Calculated properties

* Al₃Y₉N₂ (P3̄m1): DFT (r2SCAN) inverse volume compressibility 69.7 GPa
* Rh₃Zr₂Mg (Cmmm): DFT (r2SCAN) minimum Zr–Rh interatomic distance 2.73 angstrom, minimum Mg–Rh interatomic distance 2.80 angstrom